Task: estimate the PBEsol result for Rb2K3AgO2Te (Pmm2) (+2% biaxial strain in the (100) plane).
Answer: energy relative to the unstrained cell 3.811 meV/atom and mean in-plane stress, positive in tension 0.943 GPa

Q: What does PET-OMat-S (machine-learned potential) give for YScInN3 (Imm2) (-0.5% biaxial strain in the (001) plane)?
A: The energy relative to the unstrained cell is 0.729 meV/atom and the mean in-plane stress, positive in tension is -1.777 GPa.